Computed values

Si(111), with one H on each top Si atom, etch step (*Si)SiH2F + HCl(g) → *SiH + SiH2ClF(g) (HCl breaking the last Si-Si back bond), 1.15 nm² cell | transition-state theory on HSE06-D3(BJ)//r2SCAN+rVV10 (remark: r2SCAN+rVV10 missed its lab check on barriers) | log10 of the rate of crossing the barrier in s⁻¹ (from the gas at 1 Torr, per free site, 25 °C) -16.0 | log10 of the rate of crossing the barrier in s⁻¹ (from the gas at 1 Torr, per free site, 250 °C) -8.2 | log10 of the rate of crossing the barrier in s⁻¹ (from the gas at 1 Torr, per free site, 600 °C) -4.0 | log10 of the rate constant of crossing the barrier in s⁻¹ (from the adsorbed state, 25 °C) -10.3 | log10 of the rate constant of crossing the barrier in s⁻¹ (from the adsorbed state, 250 °C) -1.1
amorphous In-Ga oxide (In:Ga = 1:2), Ga atom (bonded to 4 O; to 5 O without the defect; 2.19 Å from the defect) at an O vacancy (charge 0; the missing O was bonded to 2 In and 2 Ga; nearest metals Ga at 1.8 Å, In at 1.8 Å, Ga at 2.2 Å, In at 2.8 Å and Ga at 3.5 Å) | HSE06 on r2SCAN geometries (remark: such values missed their lab check; a learned potential made the glass; includes a lasting rearrangement of the glass; the sign means little, as η is near 1) | quadrupole coupling C_Q of ⁷¹Ga 14.6 MHz
alpha-quartz SiO2 (space group P3221), F on O's site next to a vacancy of O, in its lowest form at each charge | DFT (r2SCAN) (remark: not checked against measurements) | lowest principal value of the elastic dipole (positive if it expands the crystal) (charge -1, Fermi level at the valence band top) -10.1 eV | middle principal value of the elastic dipole (positive if it expands the crystal) (charge -1, Fermi level at the valence band top) -2.1 eV | highest principal value of the elastic dipole (positive if it expands the crystal) (charge -1, Fermi level at the valence band top) 4.5 eV
step in which adsorbed CH3CNCH3 and adsorbed O react to give adsorbed CH3NCCH2 and adsorbed OH on Cu(111) | harmonic transition-state theory on r2SCAN+rVV10//rev-vdW-DF2 (remark: the same calculation in rev-vdW-DF2 missed its lab check on barriers) | log10 of the forward rate constant in s⁻¹ (200 °C, per site at unit coverages) 5.8 | log10 of the forward rate constant in s⁻¹ (300 °C, per site at unit coverages) 6.8 | log10 of the forward rate constant in s⁻¹ (400 °C, per site at unit coverages) 7.5 | log10 of the backward rate constant in s⁻¹ (300 °C, per site at unit coverages) 8.4